SnAsBr in P3m1 by DFT (r2SCAN) (remark: doubtful: it includes the strain energy of another functional's geometry) -> formation energy per atom -0.28 eV per atom
HfWO5 in Pmm2 by DFT (r2SCAN) (remark: doubtful: it includes the strain energy of another functional's geometry) -> formation energy per atom -2.79 eV per atom
IrCuAl4 in I422 by DFT (PBEsol) (remark: doubtful: it includes the strain energy of another functional's geometry) -> formation energy per atom -0.42 eV per atom
InGa3Se4 in P3m1 by PBE+D3(BJ) -> formation energy per atom -0.52 eV per atom
ScVH2 in Pmmm by DFT (PBEsol) -> formation energy per atom -0.27 eV per atom
MgHgZn2O4 in P3m1 by DFT (PBE) -> formation energy per atom -1.39 eV per atom
NbWHf2O8 in Cm by DFT (PBE) (remark: doubtful: it includes the strain energy of another functional's geometry) -> formation energy per atom -2.85 eV per atom
Mg4As2S in P-6m2 by PET-OMat-S (machine-learned potential) -> formation energy per atom -0.66 eV per atom
Hf3Ta3C4Ge2 in P3m1 by DFT-LDA -> formation energy per atom 0.00 eV per atom
AuAgSn8 in C222 by optB88-vdW -> formation energy per atom -0.03 eV per atom
VAsF in Cmmm by DFT (r2SCAN) (remark: doubtful: it includes the strain energy of another functional's geometry) -> formation energy per atom -1.43 eV per atom
Zr2V3Au3 in P63/mcm by DFT (PBE) -> formation energy per atom 0.06 eV per atom
PbCdSSe in P4/mmm by LAK (remark: doubtful: it includes the strain energy of another functional's geometry) -> formation energy per atom -0.62 eV per atom
TiMo2TaO8 in Pmm2 by rVV10 -> formation energy per atom -2.23 eV per atom
SbSeBr in Pnma by PBE+D3 -> formation energy per atom -0.54 eV per atom
Rb2CoAs2O7 in P-421m by PBE+U -> formation energy per atom -1.88 eV per atom
Pb6SeTe5 in P2/m by DFT (PBEsol) -> formation energy per atom -0.40 eV per atom
Cr2SeTe in P-3m1 by DFT (PBE) (remark: doubtful) -> formation energy per atom -0.13 eV per atom
CaIr2As2 in I4/mmm by SCAN (remark: doubtful: it includes the strain energy of another functional's geometry) -> formation energy per atom -0.65 eV per atom
Ba3NiTa2O9 in P-3m1 by DFT (r2SCAN) -> formation energy per atom -3.09 eV per atom
Li2RuAl in F-43m by DFT (PBE) -> formation energy per atom -0.16 eV per atom
InGaAs2 in P3m1 by DFT (PBEsol) -> formation energy per atom -0.22 eV per atom
LaLuGa2O6 in I-42m by SevenNet-l3i5 (machine-learned potential) -> formation energy per atom -2.62 eV per atom
GeBiGaS4 in R3m by rev-vdW-DF2 -> formation energy per atom -0.45 eV per atom